Calculated properties

HgZn5Se6 (space group Pm) | DFT (LDA) | calculated smallest direct gap: 0.656 eV
AlB2Sb3 (space group P3m1) | rev-vdW-DF2 | calculated band gap: 0.0 eV
manganese ditelluride (MnTe2) (space group Pa-3), on the lattice of RuTe2 | DFT-PBE | net moment: 0.9 μB per atom
RuCo2Si6 (space group Immm), at 5 GPa | DFT-PBEsol | volume: 13 Å³ per atom
MgZn2O3 (space group P3m1) | DFT-r2SCAN | energy of formation: -2.1 eV per atom
LiO4Br, 2D sheet, on the lattice of LiO4I | PBE0@PBE | electron affinity: 3.6 eV
LuRu3Si2 (space group P6/mmm) | PET-MAD-S 1.6 (machine-learned potential) (remark: without LO-TO splitting) | top optical phonon: 440 cm⁻¹
LaScGe (space group I4/mmm) | DFT (LDA) | density of states within about 0.2 eV of the Fermi level: 1.293 states/eV per atom
Al4PAs3 (space group Amm2) | GFN1-xTB (tight binding) | bulk modulus: 69 GPa
Mn2Co3Ni3 (space group P-4m2) | MACE-MPA-0 (machine-learned potential) | volume: 11 Å³ per atom
LiBaAs (space group P-6m2), +2.4% biaxial strain in the (0001) plane, other dimensions held | DFT-r2SCAN | calculated band gap: 0.9 eV
WCrO6 (space group P4/mmm), at 12 GPa | DFT-PBEsol | lattice constant a: 3.667 Å | lattice constant c: 7.253 Å | density: 5.649 g/cm³ | mean distance to the nearest neighbour: 1.803 Å | shortest distance from W to its first shell of neighbours: 1.834 Å | longest distance from W to its first shell of neighbours: 1.874 Å